Simulation summary

NaBaAgVSe₄ (I-4)
functional: SevenNet-0 (machine-learned potential)
lowest ω_opt(Γ) (< 0 if imaginary): 31.86 cm^-1

Al₃N₂P (Imm2), biaxially strained by -0.8% in the (001) plane
functional: r2SCAN
lowest ω_opt(Γ) (< 0 if imaginary): 195.1 cm^-1

HfMoSn (I4/mmm)
functional: r2SCAN
lowest ω_opt(Γ) (< 0 if imaginary): 74.36 cm^-1

BaAg₂Br₈ (I422)
functional: optB88-vdW
lowest ω_opt(Γ) (< 0 if imaginary): 25.08 cm^-1

VRhZn (P4/nmm), biaxially strained by -2% in the (001) plane
functional: PET-OMAD-S (machine-learned potential)
lowest ω_opt(Γ) (< 0 if imaginary): 99.27 cm^-1

Y₃Sb₂Te (P-3m1)
functional: PBEsol
lowest ω_opt(Γ) (< 0 if imaginary): 82.92 cm^-1

W₂Mo₂Ru₃Pt (Cmm2)
functional: PET-OMat-S (machine-learned potential)
lowest ω_opt(Γ) (< 0 if imaginary): -25.85 cm^-1

CdHg3Te4 (Amm2), +1.8% shear strain between [001] and [100]
functional: PET-MAD-S 1.6 (machine-learned potential)
lowest ω_opt(Γ) (< 0 if imaginary): 13.24 cm^-1

SrCaAgAs (F-43m)
functional: AM05
lowest ω_opt(Γ) (< 0 if imaginary): 74.54 cm^-1

Ti2TaNbCu8 (C2/m), +2% biaxial strain in the (010) plane
functional: PET-OMAD-S (machine-learned potential)
lowest ω_opt(Γ) (< 0 if imaginary): 72.11 cm^-1

PbSi₃ (C2/m)
functional: r2SCAN
lowest ω_opt(Γ) (< 0 if imaginary): 37.18 cm^-1

PbSiGe6 (I-4), +3% biaxial strain in the (001) plane, other dimensions held
functional: r2SCAN
lowest ω_opt(Γ) (< 0 if imaginary): 66.41 cm^-1

AlBiO₃ (C2/m), biaxially strained by -1% in the (001) plane
functional: r2SCAN
lowest ω_opt(Γ) (< 0 if imaginary): 74.28 cm^-1

Na₂Pd₃O₄ (Immm), uniaxially strained by -2% along [001]
functional: r2SCAN
lowest ω_opt(Γ) (< 0 if imaginary): 79.57 cm^-1

In₂SnS₅ (P1), in the In₂SnSe₅ lattice
functional: r2SCAN
lowest ω_opt(Γ) (< 0 if imaginary): 41.24 cm^-1

Rb2SCl4I2 (I4/mmm)
functional: r2SCAN+D4
lowest ω_opt(Γ) (< 0 if imaginary): 23.25 cm^-1

AuNCO (R-3), P = 4 GPa
functional: PBEsol
lowest ω_opt(Γ) (< 0 if imaginary): 19.80 cm^-1
average electronic part of the relative permittivity: 5.199
orientationally averaged refractive index in the long-wavelength limit: 2.280
signed birefringence (n_ε − n_ω): 0.271

TiNbMoCu (F-43m), +0.5% biaxial strain in the (001) plane
functional: PBEsol
lowest ω_opt(Γ) (< 0 if imaginary): 170.7 cm^-1

copper molybdate-III, biaxially strained by -1.5% in the (010) plane
functional: PET-OMat-S (machine-learned potential)
remark: not the ground state
lowest ω_opt(Γ) (< 0 if imaginary): 96.28 cm^-1

silver orthophosphate (I-42m)
functional: r2SCAN
lowest ω_opt(Γ) (< 0 if imaginary): -33.60 cm^-1

Na₃ZnF₆ (C2/m)
functional: PBEsol
lowest ω_opt(Γ) (< 0 if imaginary): 57.46 cm^-1

In3AlPAs3 (Pmm2), at 2 GPa
functional: LDA
lowest ω_opt(Γ) (< 0 if imaginary): 42.23 cm^-1

V₂Pd (Fmmm)
functional: r2SCAN+SOC
lowest ω_opt(Γ) (< 0 if imaginary): 67.94 cm^-1

Mg₂Hg₂SSe₃ (P3m1), biaxially strained by -1% in the (10-10) plane
functional: r2SCAN
lowest ω_opt(Γ) (< 0 if imaginary): 16.75 cm^-1

calcium trisulfide (Aea2)
functional: r2SCAN+D3(BJ)
lowest ω_opt(Γ) (< 0 if imaginary): -47.13 cm^-1

La₂Ir₂Au (Immm)
functional: PET-OMat-S (machine-learned potential)
lowest ω_opt(Γ) (< 0 if imaginary): 46.88 cm^-1

AgPt₂Zn (I-4m2)
functional: PBEsol
lowest ω_opt(Γ) (< 0 if imaginary): 109.2 cm^-1

CaMg₂Pt₃ (P4/mmm)
functional: PET-OMat-S (machine-learned potential)
lowest ω_opt(Γ) (< 0 if imaginary): 60.76 cm^-1

MgYIr₄ (F-43m)
functional: PET-OMat-S (machine-learned potential)
lowest ω_opt(Γ) (< 0 if imaginary): 44.38 cm^-1

Cu₂CdGeSe₃Te (Cm), uniaxially strained by +0.5% along [010]
functional: MACE-MPA-0 (machine-learned potential)
lowest ω_opt(Γ) (< 0 if imaginary): 45.60 cm^-1

In₄GaAs₃Sb₂ (R3m), biaxially strained by +1% in the (11-20) plane
functional: r2SCAN
lowest ω_opt(Γ) (< 0 if imaginary): 28.00 cm^-1

TlLiCu₂Br₄ (I222)
functional: HSE06
lowest ω_opt(Γ) (< 0 if imaginary): 25.60 cm^-1